Simulation summary

Formula, Symmetry, System, Functional, Mean U_LR [eV], Linear-response inter-site V averaged over the ligands [eV], PBEsol+U+V d-orbital weight at the VBM [%]
Li2CoSiO4 (lithium cobalt silicate), P1, element: Co, PBEsol+U+V, 7.30, 1.04, 6
LiSr2FeN2, P4_2/mnm, element: Fe, PBEsol+U+V, 8.51, 1.03, 13